DFT results

At the DFT-HSE06 level, Sr3SbBr3 in Pm-3m (remark: without LO-TO splitting) shows a highest zone-center phonon of 159 cm⁻¹.
At the DFT-r2SCAN level, rocksalt barium monotelluride in Fm-3m ((001) plane strained biaxially by +0.75%) shows an energy relative to the unstrained cell of 1.028 meV/atom and a mean in-plane stress, positive in tension of 0.570 GPa.
According to DFT-HSE06, TiTa2Ru in F-43m (at 9 GPa) has a lowest optical phonon at the zone centre (negative if imaginary) of 179.6 cm⁻¹.
At the DFT-r2SCAN level, K3Cd2Cl7 in I4/mmm shows an electron effective mass of 0.46 electron masses.